{"formula": "breaking of the Ga-N bond in a cluster model of GaN, Ga(OH)₂(H₂O)-NHGa(OH)₂(H₂O), on reaction with HF₂⁻ in the aqueous phase", "case": "3 extra explicit H2O, [etchant] = 1 M, incoming ligand coordinates to the metal first", "xc": "PBE0-D3(BJ)/SMD//B3LYP-D4", "remark": "this method missed its lab check; the change with temperature is unreliable; the metal has fewer neighbors than in many solids, so may react far more easily than its film; the metal may hold too few waters; ωB97M-V's barriers on metals are below measured ones; forms with a further bridge, which can be much lower, were left out", "log10 of the Eyring rate per bond in s⁻¹ (80 °C, 1 mol/L of etchant)": 5.4}
{"formula": "the aqueous oxidation of the Ge-Si bond of GeH(OH)2-SiH3 (a cluster model of SiGe) by H2O2", "case": "3 further explicit waters, etchant at 1 mol/L, multistep oxidation", "xc": "ωB97M-V/SMD//B3LYP-D4", "remark": "this method missed its lab check; ωB97M-V's barriers for Ge and SiGe are far above those from measured etch rates", "log10 of the Eyring rate per bond in s⁻¹ (25 °C, 1 mol/L of etchant)": -1.3, "log10 of the second-order Eyring rate constant per bond in L mol⁻¹ s⁻¹ (25 °C, dilute limit)": -1.3}
{"formula": "aqueous cleavage of the Si-O bond of Si(OH)2F-OH by HO2⁻ (keeping its O-O bond)", "case": "plus 3 explicit H2O, etchant conc. 1 M, proceeding associatively", "xc": "ωB97M-V/C-PCM//B3LYP-D4", "remark": "this method missed its lab check; the change with temperature is unreliable", "log10 of the Eyring rate per bond in s⁻¹ (80 °C, 1 mol/L of etchant)": 4.5}
{"formula": "Si-O bond breaking by H2O, with assistance from NH₃, in the water-solvated Si(OSiH₃)(OH)F-OSiH₃ cluster model of SiO₂", "case": "plus 3 explicit H2O, etchant conc. 1 M, proceeding associatively", "xc": "LC-ωPBE-D3(BJ)/SMD//B3LYP-D4", "remark": "this method missed its lab check; the change with temperature is unreliable", "log10 of the Eyring rate per bond in s⁻¹ (80 °C, 1 mol/L of etchant)": 3.7}
{"formula": "aqueous cleavage of the Si-O bond of Si(OH)2F-OH by HF2⁻ with NH4⁺", "case": "1 M pre-complexed etchant, +3 explicit H2O, associative route", "xc": "r2SCAN-D4/SMD//B3LYP-D4", "remark": "this method missed its lab check; the change with temperature is unreliable", "log10 of the Eyring rate per bond in s⁻¹ (80 °C, 1 mol/L of preassociated etchant)": 7.7}
{"formula": "breaking of the Si-O bond in a cluster model of SiO₂, Si(OH)₂F-OSi(OH)₃, on reaction with HF₂⁻ in the aqueous phase", "case": "plus 4 explicit H2O, etchant conc. 1 M, proceeding associatively", "xc": "PBE0-D3(BJ)/SMD//B3LYP-D4", "remark": "this method missed its lab check; the change with temperature is unreliable; the vibrations don't confirm a saddle", "log10 of the Eyring rate per bond in s⁻¹ (80 °C, 1 mol/L of etchant)": 5.8}
{"formula": "aqueous-phase rupture of the Zr–N linkage in ZrF₃-NHZr(OH)₃, a molecular model of surface-oxidised zirconium nitride, by HF together with H₃O⁺", "case": "3 more waters included explicitly, 1 mol dm⁻³ etchant with its components already associated, metal first takes up the new ligand", "xc": "LC-ωPBE-D3(BJ)/SMD//B3LYP-D4", "remark": "this method missed its lab check; the change with temperature is unreliable; the metal has fewer neighbors than in many solids, so may react far more easily than its film; the metal may hold too few waters; ωB97M-V's barriers on metals are below measured ones; forms with a further bridge, which can be much lower, were left out", "log10 of the Eyring rate per bond in s⁻¹ (80 °C, 1 mol/L of preassociated etchant)": 5.0}
{"formula": "aqueous-phase HCl attack cleaving the Ti–N linkage of the Ti(OH)₃-NHTi(OH)₃ cluster representing an oxidized titanium nitride surface", "case": "3 more waters included explicitly, 1 mol dm⁻³ etchant with its components already associated, metal first takes up the new ligand", "xc": "PBE0-D3(BJ)/SMD//B3LYP-D4", "remark": "this method missed its lab check; the change with temperature is unreliable; rough, as its top isn't a saddle; the metal has fewer neighbors than in many solids, so may react far more easily than its film; the metal may hold too few waters; ωB97M-V's barriers on metals are below measured ones; forms with a further bridge, which can be much lower, were left out", "log10 of the Eyring rate per bond in s⁻¹ (80 °C, 1 mol/L of preassociated etchant)": 10.0}
{"formula": "HBr-induced splitting of AlCl₂(H₂O)-PH₂ (AlP model cluster) at its Al–P bond under aqueous conditions", "case": "3 more waters included explicitly, 1 mol dm⁻³ etchant with its components already associated, metal first takes up the new ligand", "xc": "r2SCAN-D4/SMD//B3LYP-D4", "remark": "this method missed its lab check; the change with temperature is unreliable; the metal has fewer neighbors than in many solids, so may react far more easily than its film; the metal may hold too few waters; ωB97M-V's barriers on metals are below measured ones", "log10 of the Eyring rate per bond in s⁻¹ (80 °C, 1 mol/L of preassociated etchant)": 5.8}
{"formula": "the aqueous cleavage of the Ta-N bond of TaO(OH)2-NHTaO(OH)2 (a cluster model of the oxidised surface of a nitride of Ta) by F⁻", "case": "3 further explicit waters, etchant at 1 mol/L, a path on which the metal first binds the new group", "xc": "PBE0-D3(BJ)/SMD//B3LYP-D4", "remark": "this method missed its lab check; the change with temperature is unreliable; the metal has fewer neighbors than in many solids, so may react far more easily than its film; the metal may hold too few waters; ωB97M-V's barriers on metals are below measured ones; forms with a further bridge, which can be much lower, were left out", "log10 of the Eyring rate per bond in s⁻¹ (80 °C, 1 mol/L of etchant)": 7.5}
{"formula": "HF-induced splitting of Si(GeH₃)(OH)₂-GeH₃ (SiGe model cluster) at its Si–Ge bond under aqueous conditions", "case": "plus 6 explicit H2O, etchant conc. 1 M, proceeding associatively", "xc": "ωB97M-V/C-PCM//B3LYP-D4", "remark": "this method missed its lab check; the change with temperature is unreliable; ωB97M-V's barriers for Ge and SiGe are far above those from measured etch rates", "log10 of the Eyring rate per bond in s⁻¹ (80 °C, 1 mol/L of etchant)": 1.7}
{"formula": "NH₃-induced Si-Cl cleavage in Si(SiH₃)₃-Cl (halogen-etched Si cluster model, aqueous)", "case": "plus 3 explicit H2O, etchant conc. 1 M, proceeding associatively", "xc": "r2SCAN-D4/SMD//B3LYP-D4", "remark": "this method missed its lab check; the change with temperature is unreliable; rough, as its top isn't a saddle", "log10 of the Eyring rate per bond in s⁻¹ (80 °C, 1 mol/L of etchant)": 4.8}
{"formula": "HCl-induced splitting of AlCl₂(H₂O)-NH₂ (AlN model cluster) at its Al–N bond under aqueous conditions", "case": "3 more waters included explicitly, 1 mol dm⁻³ etchant with its components already associated, metal first takes up the new ligand", "xc": "ωB97M-V/C-PCM//B3LYP-D4", "remark": "this method missed its lab check; the change with temperature is unreliable; the metal has fewer neighbors than in many solids, so may react far more easily than its film; the metal may hold too few waters; ωB97M-V's barriers on metals are below measured ones", "log10 of the Eyring rate per bond in s⁻¹ (80 °C, 1 mol/L of preassociated etchant)": 0.5}
{"formula": "Si(CH₂CH₂CF₃)(CH₃)₂-OSiH₃ (a model compound for silanized oxides or low-k films) undergoing Si–O cleavage by HF₂⁻ in aqueous medium", "case": "plus 3 explicit H2O, etchant conc. 1 M, proceeding associatively", "xc": "LC-ωPBE-D3(BJ)/SMD//B3LYP-D4", "remark": "this method missed its lab check; the change with temperature is unreliable", "log10 of the Eyring rate per bond in s⁻¹ (80 °C, 1 mol/L of etchant)": -2.5}
{"formula": "the aqueous cleavage of the Si-N bond of Si(NH2)3-NH2 (a cluster model of silicon nitride) by acid hydrolysis with H3O⁺", "case": "no further explicit waters, etchant at 1 mol/L, associative path", "xc": "PBE0-D3(BJ)/SMD//B3LYP-D4", "remark": "this method missed its lab check; the change with temperature is unreliable; with so few waters the barrier may be far off; ωB97M-V's Si-N barriers are far below those from measured etch rates", "log10 of the Eyring rate per bond in s⁻¹ (80 °C, 1 mol/L of etchant)": 3.8, "log10 of the Eyring rate per bond in s⁻¹ (160 °C, 1 mol/L of etchant)": 5.1}
{"formula": "Si-Si bond cleavage in SiH₂(SiH₃)-SiH₃ (a cluster model of silicon) by OH⁻ in aqueous solution", "case": "without additional explicit water molecules, etchant 1 mol L⁻¹, associative route", "xc": "DLPNO-CCSD(T)/CBS//B3LYP-D4 plus ωB97M-V/SMD solvation", "remark": "this method missed its lab check; the change with temperature is unreliable; with so few waters the barrier may be far off", "log10 of the Eyring rate per bond in s⁻¹ (80 °C, 1 mol/L of etchant)": 7.4}
{"formula": "the aqueous cleavage of the In-N bond of In(NH2)2(NH3)-NHIn(NH2)2(NH3) (a cluster model of InN) by H2O2 (keeping its O-O bond)", "case": "3 further explicit waters, etchant at 1 mol/L, a path on which the metal first binds the new group", "xc": "ωB97M-V/C-PCM//B3LYP-D4", "remark": "this method missed its lab check; the change with temperature is unreliable; the metal has fewer neighbors than in many solids, so may react far more easily than its film; the metal may hold too few waters; ωB97M-V's barriers on metals are below measured ones; forms with a further bridge, which can be much lower, were left out", "log10 of the Eyring rate per bond in s⁻¹ (80 °C, 1 mol/L of etchant)": 5.7}
{"formula": "AlCl₂(H₂O)-NH₂ + H₂O₂ reaction in water (Al–N bond oxidation, cluster model of AlN)", "case": "3 more waters included explicitly, 1 mol dm⁻³ etchant, oxidation proceeds stepwise", "xc": "LC-ωPBE-D3(BJ)/SMD//B3LYP-D4", "remark": "this method missed its lab check; the change with temperature is unreliable; B3LYP-D4 and ωB97M-V disagree, so the saddle may be misplaced; the metal has fewer neighbors than in many solids, so may react far more easily than its film; the metal may hold too few waters; ωB97M-V's barriers on metals are below measured ones", "log10 of the Eyring rate per bond in s⁻¹ (80 °C, 1 mol/L of etchant)": -16.4}
{"formula": "breaking of the In-O bond in a cluster model of In₂O₃, InF₂(H₂O)-OIn(OH)₂(H₂O), on reaction with HF₂⁻ in the aqueous phase", "case": "3 extra explicit H2O, [etchant] = 1 M, incoming ligand coordinates to the metal first", "xc": "LC-ωPBE-D3(BJ)/SMD//B3LYP-D4", "remark": "this method missed its lab check; the metal has fewer neighbors than in many solids, so may react far more easily than its film; the metal may hold too few waters; ωB97M-V's barriers on metals are below measured ones; forms with a further bridge, which can be much lower, were left out", "log10 of the Eyring rate per bond in s⁻¹ (25 °C, 1 mol/L of etchant)": 4.4}
{"formula": "the aqueous cleavage of the Si-H bond of SiH2(CH3)-H (a cluster model of hydrogen-rich SiC or SiCO) by HF", "case": "3 further explicit waters, etchant at 1 mol/L, direct path with no adduct", "xc": "ωB97M-V/C-PCM//B3LYP-D4", "remark": "this method missed its lab check; the change with temperature is unreliable", "log10 of the Eyring rate per bond in s⁻¹ (80 °C, 1 mol/L of etchant)": -4.2}
{"formula": "aqueous cleavage of the Sn-O bond of Sn(CH3)(OH)2-OSn(OH)2CH3 (a cluster model of a tin-oxo resist) by H2O2 (keeping its O-O bond)", "case": "3 extra explicit H2O, [etchant] = 1 M, incoming ligand coordinates to the metal first", "xc": "LC-ωPBE-D3(BJ)/SMD//B3LYP-D4", "remark": "this method missed its lab check; the change with temperature is unreliable; the metal has fewer neighbors than in many solids, so may react far more easily than its film; the metal may hold too few waters; ωB97M-V's barriers on metals are below measured ones; forms with a further bridge, which can be much lower, were left out", "log10 of the Eyring rate per bond in s⁻¹ (80 °C, 1 mol/L of etchant)": 10.5}
{"formula": "the aqueous cleavage of the Si-Ge bond of SiH2(OH)-GeH3 (a cluster model of SiGe) by water (helped by H3PO4)", "case": "3 further explicit waters, etchant at 1 mol/L, direct path with no adduct", "xc": "LC-ωPBE-D3(BJ)/SMD//B3LYP-D4", "remark": "this method missed its lab check; the change with temperature is unreliable; ωB97M-V's barriers for Ge and SiGe are far above those from measured etch rates", "log10 of the Eyring rate per bond in s⁻¹ (80 °C, 1 mol/L of etchant)": -5.6, "log10 of the Eyring rate per bond in s⁻¹ (160 °C, 1 mol/L of etchant)": -3.9}
{"formula": "breaking of the In-N bond in a cluster model of InN, In(NH₂)₂(NH₃)-NHIn(NH₂)₂(NH₃), on reaction with HF₂⁻ in the aqueous phase", "case": "3 extra explicit H2O, [etchant] = 1 M, incoming ligand coordinates to the metal first", "xc": "PBE0-D3(BJ)/SMD//B3LYP-D4", "remark": "this method missed its lab check; the change with temperature is unreliable; the metal has fewer neighbors than in many solids, so may react far more easily than its film; the metal may hold too few waters; ωB97M-V's barriers on metals are below measured ones; forms with a further bridge, which can be much lower, were left out", "log10 of the Eyring rate per bond in s⁻¹ (80 °C, 1 mol/L of etchant)": 5.1}
{"formula": "breaking of the Si-Ge bond in a cluster model of SiGe, SiH₂(GeH₃)-GeH₃, on reaction with OH⁻ in the aqueous phase", "case": "plus 2 explicit H2O, etchant conc. 1 M, proceeding associatively", "xc": "LC-ωPBE-D3(BJ)/SMD//B3LYP-D4", "remark": "this method missed its lab check; the change with temperature is unreliable; ωB97M-V's barriers for Ge and SiGe are far above those from measured etch rates", "log10 of the Eyring rate per bond in s⁻¹ (80 °C, 1 mol/L of etchant)": 3.9}